Simulation summary

PET-OMat-S (machine-learned potential) run on hexagonal ordered Si₀.₅Sn₀.₅ (P6̄m2), +2.25% equibiaxial strain in (0001), other strain components zero finished: energy relative to the unstrained cell = 11.48 meV/atom, mean in-plane stress, positive in tension = 2.799 GPa
Vashishta (force field) run on ZB InP, +1.5% equibiaxial strain in (111), other strain components zero finished: energy relative to the unstrained cell = 5.732 meV/atom, mean in-plane stress, positive in tension = 2.331 GPa